Calculated properties

Crystal; Space group; Case; Functional; Remark; Result
SiHCl₃* on CsCl-structured RuSi(110), Ru/Si-terminated, precovered with 14.4 Si nm⁻²; -; 0.97 nm² cell; r2SCAN+rVV10//rev-vdW-DF2; "the same calculation in rev-vdW-DF2 missed its lab check on clean surfaces; an adsorbed state may be short-lived; it may split as it lands; it binds differently on the clean surface"; change in adsorption energy relative to the clean surface (positive = weaker binding) 0.10 eV
hydroxylated α-cristobalite SiO₂(101) (single silanols, 4.9 OH/nm²); -; "band of the C-C stretch of CH bonded to two C and Ru (the lower in wavenumber of 2 such; one mode per cell) at the reacting site before the step O-Ru(C5H5)* + H2O → O-Ru(OH)* + CpH (earlier: RuCp2 binds at O-H and loses Cp as CpH), 1.6 nm² cell"; r2SCAN+rVV10; -; "average interatomic distance in the bonds that stretch 1.435 Å; Cartesian harmonic force constant k coupling the two atoms along their bond 27.6 eV/Å²; proportion of the band due to the named motion 77 %"
gallium mononitride; -; Ga-site B next to a Ga interstitial, charge 0, spin 1/2, about Cs symmetry, nucleus: B with 1 N at 1.32 Å and 2 Ga at 2.00 to 2.02 Å, part of the defect, 1.32 Å from the atom with the most spin; r2SCAN on HSE06 geometries; in a test radical the isotropic part was over 25% off the all-electron value; "isotropic hyperfine parameter a for ¹¹B -15.5 MHz; b(¹¹B) (A∥ = a + 2b) 16.8 MHz"
otherwise clean (110)-oriented GaAs surface; -; "reaction SiH3* → SiH2* + H* (decomposition of an adsorbed fragment; the group's H moves to a surface Ga atom that is two bonds from its site, and its Si atom bonds to a surface As atom that is three or more bonds from its site) at two bonded surface atoms (Ga-SiH3 and As-H), 1.35 nm² cell"; ωB97M-V//r2SCAN+rVV10; r2SCAN+rVV10 missed its lab check on barriers; "E_act 1.33 eV; backward reaction barrier 1.05 eV"
(Mg, Ti)-codoped w-AlN with Mg on 8.33% and Ti on 8.33% of cation sites; -; (0001) film at -2% biaxial strain, one quasi-random Al40Mg4Ti4N48 cell, lowest unconstrained path found for polarization reversal in 48 formula units; PBEsol; not checked against measurements; ferroelectric switching barrier 86.3 meV per formula unit
(Zn, Zr)-codoped w-AlN with Zn on 8.33% and Zr on 8.33% of cation sites; -; (0001) film at -2% biaxial strain, one quasi-random Al40Zn4Zr4N48 cell, uniform polarization reversal through the layered hexagonal structure; PBEsol; "the same calculation in r2SCAN+rVV10 missed its lab check; real films switch at far lower fields"; "homogeneous-switching coercive field from the path's steepest slope, forward 37.6 MV/cm; backward intrinsic coercive field (maximum-slope estimate from the switching path) 37.7 MV/cm"
gaseous Pd(OH)(dmap); -; name: (1-dimethylamino-2-propoxo)(hydroxo)palladium; binary-encounter-Bethe (BEB) theory on Hartree-Fock orbitals with an ωB97M-V threshold; not checked against measurements; "total electron-impact ionization cross section at the peak 22.9 Å²; E(σ_max) for electron-impact ionization 85 eV"
monoclinic HfO2; P21/c; C on O's site next to Si on Hf's site, charge -1, spin 1/2, on the O site with 4 Hf at a mean 2.20 Å, about C1 symmetry, nucleus: Hf with 6 O at 2.05 to 2.30 Å and 1 C at 2.51 Å, 2.51 Å from the atom with the most spin; HSE06; this charge is never the stable one; "spin-up minus spin-down electron count in the atom's Voronoi cell 0.019 electrons; atomic s spin population ρs (PAW sphere) 0.001 electrons; p contribution to the site's PAW-sphere spin magnetisation 0.001 electrons; d-projected spin magnetization within the atom's PAW sphere 0.010 electrons"
amorphous InGaZnO₄ slab bearing 6.9 OH per square nanometer of surface; -; band of the symmetric N-C stretch of CH3 bonded to N (one mode per cell) at the reacting site before the step O-H* + O-SiMe2(NMe2)* → (O)2SiMe2* + HNMe2 (earlier: SiMe2(NMe2)2 binds at O-H and loses NMe2 as HNMe2), 1.2 nm² cell; r2SCAN+rVV10; "not checked against measurements; one small patch, and a learned potential made the glass"; infrared intensity per cell for polarization perpendicular to the surface 12 km/mol
hydroxylated hexagonal La2O3(0001), with 10.0 OH per nm²; -; "C atom (in C3H8AlO2; bonded to H, O and 2 C) of the adsorbed product of the step O-AlMe(OiPr)* + H2O → O-Al(OH)(OiPr)* + CH4 (earlier: AlMe2(OiPr) monomer binds at O-H and loses Me as CH4), coverage 0.83 per nm²"; r2SCAN+rVV10; "one of several forms of this termination; the surface is metastable, as it has a lower form; the product may have lower forms"; "bond distance R(C–H) 1.10 Å; bond distance R(C–O) 1.43 Å; C–C bond length 1.52 Å; height above the topmost non-hydrogen atom of the adsorbate-free surface 2.4 Å"
one excess Ag atom in amorphous Si-rich silicon nitride (SiN) hydrogenated to 13 at.% H; -; charge 0, mean over cells' lowest sites; DD-PBE0 on r2SCAN geometries; "not checked against measurements; the glass is a bond-switching model; the guest binds to a flaw of the glass in some cells"; solution energy relative to a free silver atom -0.20 eV
aluminium nitride; -; Al-site B next to Al-site Ca, charge 0, spin 1/2, about Cs symmetry, nucleus: B with 3 N at 1.44 to 1.54 Å, part of the defect, 2.84 Å from the atom with the most spin; r2SCAN on HSE06 geometries; in a test radical the isotropic part was over 25% off the all-electron value; "isotropic hyperfine parameter a for ¹¹B 0.10 MHz; b(¹¹B) (A∥ = a + 2b) 0.43 MHz"